DFT results

Within r2SCAN+DMFT at 600 K with a fixed double counting, paramagnetic, Ti7MnC8 in Fm-3m (double counting: fixed, bands: r2scan, kelvin: 600) is found to have a paramagnetic DMFT band gap of 0.0 eV and an instantaneous on-site magnetic moment m_inst (DMFT) of 2.66 Bohr magnetons. In2AgY2 in Pmc21 was studied in r2SCAN, where its formation energy per atom equals -0.52 eV per atom.